With r²SCAN, we obtain for the (010) surface plane of LaV3O9 (P21/m) (top layer O, then V) a change in distance of the outermost O atoms from the slab midplane on relaxation of -0.29 Å.

With r²SCAN, we obtain for the (001) surface plane of Ag6BiF12 (P-1) (top layer F, then Ag and F) a surface energy γ of 0.28 J/m^2.

Calculations on MgHfSe3 (Cmc21) with r2SCAN+rVV10 yield an electron affinity (EA) of a single layer of 4.90 eV, a layer thickness between outermost atomic planes of 6.43 Å, a center-to-center distance between adjacent layers in the bulk of 9.55 Å and a shortest interlayer contact of 3.82 Å.

Calculations on the (101) surface plane of PdPt2 (I4/mmm) (top layer a half layer of Pd, then Pt) with r²SCAN yield a change in distance of the outermost Pd atoms from the slab midplane on relaxation of -0.11 Å.

Calculations on a Mg-on-Ga substitution in Ga2SiS (I-42d) (under the most favorable growth conditions for the defect) with r2SCAN with HSE06 band edges yield an energy of formation for net charge +1 with the electron chemical potential at the VBM of 1.94 eV, an energy of formation for net charge 0 with the electron chemical potential at the VBM of 2.11 eV and an energy of formation for net charge -1 with the electron chemical potential at the VBM of 2.88 eV.

Calculations on the (11-20) surface of RbNiBr3 (P63/mmc) (ending in Br over RbNiBr) with r2SCAN+U+rVV10 yield a surface energy γ of 0.26 J/m^2.

With HSE06, we obtain for the (1110) surface plane of Hg2Cd3SeS4 (I-4m2) (top layer Hg2Cd3SeS4, then Hg2Cd3SeS4, from the bulk band edges) an electron affinity of 5.10 eV.

Calculations on a Ge-on-As substitution in K3AlAs2 (P-1) (2i site at (0.3, 0.66, 0.81), under the growth conditions most favorable for the defect) with r2SCAN+rVV10 with HSE06 band edges (remark: further charges may be stable) yield an energy of formation for net charge +1 with the electron chemical potential at the VBM of 1.22 eV, an energy of formation for net charge 0 with the electron chemical potential at the VBM of 0.70 eV and an energy of formation for net charge -1 with the electron chemical potential at the VBM of 1.45 eV.

Calculations on the (101) surface plane of AgMg2GaTe4 (I-42m) (top layer a half layer of Ag, then Te) with r2SCAN+rVV10 yield a surface energy γ of 0.52 J/m^2.

With r²SCAN, we obtain for the (100) surface plane of HfPd (Pm-3m) (top layer Hf, then Pd and, on the other side, top layer Pd, then Hf) a mean surface excess energy per unit area of 2.00 J/m^2 and a directionally averaged mean tensile surface stress f of 0.9 N/m.

Calculations on the (101) surface plane of TlTaS3 (Pnma) (top layer S, then Tl) with r²SCAN yield a surface energy γ of 0.18 J/m^2.

Calculations on the (100) surface plane of Hf3Pd4P3 (Pnma) (top layer HfP, then Hf) with r²SCAN yield a direction-averaged surface stress (tensile positive) of 2.7 N/m.

Calculations on the (001) surface of KOH (P21/c) (ending in H over O) with r²SCAN yield a surface energy γ of 0.32 J/m^2.

Calculations on the (100) surface plane of Na2TeO3 (P21/c) (top layer O, then Na2TeO) with r²SCAN yield a direction-averaged surface stress (tensile positive) of 0.5 N/m.

Calculations on the (121) surface plane of olivine-type Mg2SiSe4 (top layer Se, then 2 Se, from the bulk band edges) with HSE06 yield an electron affinity of 3.62 eV.

With r2SCAN with HSE06 band edges, we obtain for H at an interstitial site in ordered inverse spinel Zn2TiO4 (under the most favorable growth conditions for the defect) a defect formation energy at mid-gap of 0.46 eV.

With PBE0, we obtain for Zr on Al's site next to Zr on Al's site in alpha-Al2O3 (R-3c) a (2+/+) defect level above the top of the valence band of 5.31 eV, a (+/0) defect level above the top of the valence band of 5.95 eV, a (0/−) defect level above the top of the valence band of 6.98 eV and a (−/2−) defect level above the top of the valence band of 8.13 eV.

With r2SCAN+rVV10 with HSE06 band edges, we obtain for a Te-site vacancy in MgCd2Te3 (Cc) (Wyckoff 4a (0.37, 0.08, 0.12), at the chemical potential limit that most favors the defect) (remark: further charges may be stable) an energy of formation for net charge +2 with the electron chemical potential at the VBM of 0.05 eV, an energy of formation for net charge 0 with the electron chemical potential at the VBM of 2.04 eV, an energy of formation for net charge -1 with the electron chemical potential at the VBM of 3.89 eV, an energy of formation for net charge -2 with the electron chemical potential at the VBM of 5.72 eV and an energy of formation for net charge -3 with the electron chemical potential at the VBM of 8.67 eV.

With HSE06, we obtain for the (010) surface plane of NbO2 (P21/c) (top layer O, then O and Nb, from the bulk band edges) an electron affinity of 4.41 eV.

With r²SCAN, we obtain for a substitutionally disordered alloy of Sc0.233Y0.767Se (Fm-3m) a cell volume per atom of 23.1 Å^3/atom.

Calculations on TlUO3Cl (P21/m) with r2SCAN+rVV10 yield an energy above the convex hull of 14 meV/atom, an E_coh of 5.59 eV atom⁻¹, a density ρ of 7.26 g/cc and a heat of formation with spin-orbit effects included of -2.541 eV atom⁻¹.

With r2SCAN+rVV10 with HSE06 band edges, we obtain for Sn on In's site in AgMg2InTe4 (I-42m) (in the growth that favours it most) an energy of formation for net charge +1 with the electron chemical potential at the VBM of -0.36 eV, an energy of formation for net charge 0 with the electron chemical potential at the VBM of 0.83 eV and an energy of formation for net charge -1 with the electron chemical potential at the VBM of 2.49 eV.

With r²SCAN, we obtain for the (001) surface plane of VNi4P16 (C2/c) (top layer V, then P) an electron work function of 3.91 eV.

With HSE06, we obtain for a vacancy of Al next to interstitial H in zinc-blende AlAs (F-43m) (remark: v_Al–H_i can rearrange into a lower defect; v_Al(+1) can rearrange into a lower defect; v_Al can rearrange into a lower defect) a binding energy (p-type limit, EF = Ev, energy cost of separating the pair) of 1.25 eV.

With r²SCAN, we obtain for the (001) surface plane of beta-Sn2P2O7 (top layer Sn, then O) a direction-averaged surface stress (tensile positive) of 0.9 N/m.

With HSE06, we obtain for the (0001) surface of Bi2Mg4O9 (P-3c1) (ending in Mg over 3 O, from the bulk band edges) an ionization potential of 6.84 eV.

With r²SCAN, we obtain for the (100) surface of YPt2Ge2 (P4/nmm) (ending in YPt2Ge2 over YPt2Ge2) a direction-averaged surface stress (tensile positive) of 2.4 N/m.

With DD-RSH-CAM, we obtain for the S self-interstitial in Ba2TiS4 (P21/m) a (2+/0) defect level above the top of the valence band of 0.75 eV, a (2+/0) defect level below the bottom of the conduction band of 3.25 eV, a (0/2−) defect level above the top of the valence band of 3.08 eV and a (0/2−) defect level below the bottom of the conduction band of 0.92 eV.

Calculations on a defect pair of a Mg-on-Hf substitution and H at an interstitial site in HfZrO4 (Pc) (long-range-ordered alloy) with HSE06 yield a (−/3−) defect level above the top of the valence band of 4.43 eV and a (−/3−) defect level below the bottom of the conduction band of 1.15 eV.

With r²SCAN, we obtain for the (201) surface of CaRh2In2 (P4/mbm) (ending in Rh over In) a change in distance of the outermost Rh atoms from the slab midplane on relaxation of -0.38 Å.

With r2SCAN with HSE06 band edges, we obtain for the Na self-interstitial in NaI3O8 (P-4) (μi fixed by the host's decomposition phases) (remark: further charges may be stable) an energy of formation for net charge +1 with the electron chemical potential at the VBM of -0.97 eV.

Calculations on a dilute N-on-C substitution in Mo2Ga2C (P63/mmc) with r²SCAN (remark: with a chemical potential of -0.13 eV for the replaced atom) yield a solution energy relative to the elemental solute of -0.26 eV.